DFT results

crystal  system  method  remark  initial-state O 1s binding-energy shift (relative to its element's mean in the defect-free film) [eV]  initial-state O 1s binding-energy shift (relative to the same atom without the defect) [eV]
low-density amorphous InGaZnO₄ (4.75 g/cm³)  O atom (neighbours Ga at 1.87 Å (which has 4 O), Ga at 2.03 Å (4 O), In at 2.21 Å (5 O), In at 2.28 Å (5 O); 2.63 Å from the defect) at interstitial H (charge -1; as H on metal; nearest metals Ga at 1.6 Å, In at 2.6 Å, Zn at 2.7 Å, In at 3.4 Å and Ga at 3.6 Å)  DFT-r2SCAN  not checked against measurements; a learned potential made the glass; usually not the lowest form at this charge; without the cell's charged background, about 0.2 eV higher per unit of positive charge; with the core hole its sign may differ  0.39  -0.67
amorphous InZnO_x (In/Zn = 2/1)  O atom (bonded to 4 In; 3.35 Å from the defect) at interstitial H (charge -1; as H on metal; nearest metals In at 1.9 Å, In at 1.9 Å, In at 3.0 Å, In at 3.1 Å and In at 3.4 Å)  DFT-r2SCAN  not checked against measurements; a learned potential made the glass; the structure isn't a minimum in HSE06; usually not the lowest form at this charge; without the cell's charged background, about 0.2 eV higher per unit of positive charge; with the core hole its sign may differ  -0.53  -0.05